Computed values

RPBE//r2SCAN+rVV10 predicts that the removal of one surface atom as SiH4(g) on initially unpassivated silicon (111), 2×2 adatom model with rest atoms, after adsorbing 11.7 hydrogen atoms per nm² (in-plane supercell area: 1.53 nm2) (remark: not checked against measurements; a rebuilt layer, which a real surface needn't reach; an upper bound) has a removal energy at the easiest site found, with any ligands taken from the surface of 2.07 eV.